Simulation summary

Calculations on rhombohedral Al2B2P3Sb [R3m, no. 160] with DFT (PBEsol) yield a mean electron mass of 0.36 m_e.
Calculations on monoclinic N2SeS2O2 [C2/c, no. 15] (external pressure of 1 GPa) with rVV10 yield a volume of 16.6 Å³/atom.